DFT results

r2SCAN with HSE06 band edges predicts that ZnO(0001̄) contacted by Rh₂Ge (remark: this method failed its lab check) has an electron barrier of 0.04 eV and a hole barrier of 2.46 eV.